Computed values

According to GGA-PBEsol, a (11-20) thin film of HgAsP (roughly 9 angstroms thick, using the ordered phase's crystallographic axes, outermost phosphorus atoms replaced by nitrogen) has an ionisation energy of 4.89 eV.

According to HSE, a (010) thin film of SrNiF4 (roughly 7 angstroms thick, using the ordered phase's crystallographic axes, outermost fluorine atoms replaced by hydrogen) has an ionisation energy of 6.55 eV.

According to r²SCAN, the (11-20) surface of HfZr2S6 (P-3m1) (4.7 Å film) has an ionisation energy of 5.41 eV.

At the SCAN+rVV10 level, the (10-10) surface of CsH (P6_3/mmc, no. 194) (11.2 Å thick) shows an ionisation energy of 2.35 eV.

According to LDA, a freestanding sheet of MgGa2Te4 (R-3m, no. 166) (layer number N = 1) has an ionisation energy of 4.59 eV.

According to HISS, a freestanding sheet of SrTl2O2 (R-3m, no. 166) (thickness of 2 layers) has an ionisation energy of 5.76 eV.

At the r²SCAN level, a neutral germanium vacancy defect (3-fold site) in a sheet of Ge2O3 (30-atom host supercell) shows an ionisation energy of 6.49 eV.

At the LDA level, a sheet of WSSe (Pnma) (1 layer) shows an ionisation energy of 5.64 eV.

At the BLYP level, a (010) thin film of Ba3SnCl2 (roughly 10 angstroms thick, using the ordered phase's crystallographic axes, outermost barium atoms replaced by calcium) shows an ionisation energy of 2.30 eV.

According to LDA, the (001) surface of scheelite-type CaMoO4 (I41/a) (5.7 Å film) has an ionisation energy of 7.66 eV.

At the HSE12s+SOC level, the (001) surface of WInO4 (P2_1/c, no. 14) (10.6 Å thick) shows an ionisation energy of 6.47 eV.

According to LDA, the (010) surface of Li3AlGa2O6 (Cm, no. 8) (13.8 Å thick) has an ionisation energy of 6.13 eV.

According to WC, the (010) surface of Ag2TlAsS4 (I222, no. 23) (16.9 Å thick) (remark: doubtful: the cells may differ in a second way, such as a distortion that only some of them made, so their differences needn't come from the stated change) has an ionisation energy of 5.09 eV.

At the MS-B86bl level, the (100) surface of Cs2PbF2Cl2 (I4/mmm, no. 139) (12.2 Å thick) shows an ionisation energy of 4.85 eV.

At the WC level, the (10-11) surface of NiSnO3 (R-3, no. 148) (8.6 Å thick) shows an ionisation energy of 5.86 eV.

At the GGA-PBEsol level, the (10-10) surface of Cs2LiCrBr6 (P-3m1, no. 164) (6.4 Å thick) shows an ionisation energy of 5.10 eV.

At the HSE level, the (010) surface of RaCoN3 (C2/m) (4.5 Å film) shows an ionisation energy of 2.58 eV.

According to r²SCAN, the (100) surface of KNaMoO2F4 (P4/nmm, no. 129) (9.0 Å thick) has an ionisation energy of 7.06 eV.

According to HSE, the (010) surface of NaCa3Bi2H (Immm) (9.4 Å film) has an ionisation energy of 2.96 eV.

At the WC level, a neutral yttrium vacancy defect in a sheet of YInI6 (32-atom host supercell) shows an ionisation energy of 5.97 eV.

Measurements on SnO2 (P42/mnm) find an ionisation energy of 7.9 eV (valence band maximum relative to vacuum). According to r²SCAN, the (101) surface of cassiterite (SnO2) (10.7 Å thick) has an ionisation energy of 7.50 eV.

At the LDA level, a sheet of Y2GeCl2 (R-3m) (2 layers) shows an ionisation energy of 4.58 eV.

At the HISS level, the (11-20) surface of ordered In0.5Ga0.5P0.75As0.25 (P3m1, no. 156) (8.0 Å thick) shows an ionisation energy of 5.95 eV.

According to LDA, a freestanding sheet of Sn2GeS2Se4 has an ionisation energy of 6.14 eV.

According to AM05, the (11-20) surface of ordered Mg0.5Hg0.25Zn0.25Te (P3m1, no. 156) (9.0 Å thick) has an ionisation energy of 5.35 eV.

At the HISS level, the (10-10) surface of RbKNaSb (P-3m1, no. 164) (4.9 Å thick) shows an ionisation energy of 1.90 eV.

At the GGA-PBEsol level, the (010) surface of NaC (Immm, no. 71) (16.2 Å thick) shows an ionisation energy of 5.20 eV.

At the GGA-PBEsol level, a freestanding sheet of PbZnTe2 (remark: doubtful) shows an ionisation energy of 5.58 eV.

According to optB86b-vdW, the (110) surface of ordered AgTe0.5S0.5 (Cmc2_1, no. 36) (4.1 Å thick) has an ionisation energy of 5.50 eV.

At the LDA level, a freestanding sheet of ordered W0.5Mo0.5S1.5Se0.5 (remark: doubtful) shows an ionisation energy of 5.73 eV.

According to HSE, a neutral selenium-on-sulfur antisite defect (site 2 of 2) in a sheet of Pt3TeS4Se (36-atom host supercell) (remark: doubtful) has an ionisation energy of 5.88 eV.

At the GGA-PBEsol level, the (11-20) surface of LiBaP (P6_3/mmc, no. 194) (9.0 Å thick) shows an ionisation energy of 2.87 eV.